Computed values

Formula & Space group & Case & Functional & Remark & Formation energy [eV] \\
\hline
Pd$_{13}$Ni$_{2}$ & No. 2 & neutral Pd vacancy (VPd) (site 4 of 7), 30-atom cell, Ni-rich & r2SCAN+rVV10 & doubtful: it includes the strain energy of another functional's geometry & 1.6 \\
TaWGe2Si2 & P4/mmm & neutral Ge vacancy, 24-atom cell, from the pure elements & r2SCAN+SOC & doubtful: it includes the strain energy of another functional's geometry & 2.4 \\